First-principles data

| formula | case | theory | Fermi contact hyperfine coupling a_iso of ¹⁷O [MHz] | anisotropic ¹⁷O hyperfine coupling constant b (A∥ = a + 2b) [MHz] | ¹⁷O quadrupolar coupling constant CQ [MHz] | Voronoi atomic spin population ρ [electrons] |
|---|---|---|---|---|---|---|
| low quartz (SiO2) | Y_Si center, charge 0, spin 1/2, about C1 symmetry, nucleus: O with 2 Si at 1.60 to 1.61 Å, 2.6 Å from the atom with the most spin | PBEsol on HSE06 geometries | -0.15 | -12.5 | -4.74 | 0.073 |